DFT results

At the r2SCAN+rVV10 level, monoclinic Na₈As₂Se (C2/m) shows a ρ of 2.58 g/cc, an E_compound − E_competing phases of 27 meV/atom and a cohesive energy of 2.34 eV per atom.
At the r2SCAN level, rhombohedral ordered ScTe₀.₅Se₀.₅ (R3m) shows a total magnetic moment per atom of 0.0 μ_B/atom.
According to r2SCAN, a (001) slab of orthorhombic Ti-Mn-Ru compound Ti₆MnRu₅ (Immm) (no spin) has a workfunction of 4.5 eV.
According to r2SCAN+U, orthorhombic PbMnO(BO₃) (Pnma) has a maximum magnetic moment on an individual atom of 3.33 μ_B, a magnetization of 0.53 T and an energy advantage of parallel spin alignment over the best alternative arrangement of 4 meV per magnetic atom.
According to the RPA on formation and cohesion (on r2SCAN's orbitals), orthorhombic V₂RuB₂ (vanadium ruthenium boride) (Cmmm) has an energy of formation from the elements within the RPA of -0.66 eV per atom.
According to PBEsol, orthorhombic Er₃Fe₂Si₃ (erbium iron silicide) (Cmcm) has an E_form of -0.7 eV per atom.
According to r2SCAN, orthorhombic NiIrSi (nickel iridium silicide) (Pnma) has an E_form of -0.5 eV per atom.
At the r2SCAN level, monoclinic Li₃Ca₂SbO₆ (C2/m) shows a mean atomic volume of 11 Å³/atom.
At the r2SCAN level, monoclinic monocalcium aluminate (C2) shows a total magnetic moment per atom of 0.0 μ_B/atom.
At the r2SCAN level, hexagonal SrIr₃Ge₂ (strontium iridium germanide) (P6/mmm) shows a B0 of 174 GPa.
According to r2SCAN, RbLiS (P4/nmm) has an E_form of -1.4 eV per atom.
According to r2SCAN+rVV10, quasi-harmonic to first order, CaCd2As2 (P-3m1) has an αV/3 at 300 K (r2SCAN) of 14.3 ppm/K, a linear thermal expansivity α averaged from 300 K to 1000 K using the r2SCAN meta-GGA of 14.7 ppm/K, a r2SCAN-calculated mean Grüneisen constant at 300 K of 1.45 and an αV BT (300 K, r²SCAN) of 2.43 MPa/K.
According to derived from VASP (r2SCAN) and from the RPA on formation and cohesion (on r2SCAN's orbitals), Mg2Pt3Sn2 (P-4m2) has a shift in formation energy E_f on going from DFT to RPA of -0.005 eV per atom.
According to r2SCAN, Rb2Sr(CO3)2 (R-3m) has a modulus of rigidity (G) of 18 GPa and a Young modulus of 48 GPa.
According to r2SCAN, a (112̄0) slab of rhombohedral Li-Cu-Ga compound Li₆CuGa₂ (R3̄m) has a workfunction of 3.0 eV.
At the r2SCAN level, Li6O(AsO4)Cl (F-43m) shows an E_form of -2.0 eV per atom.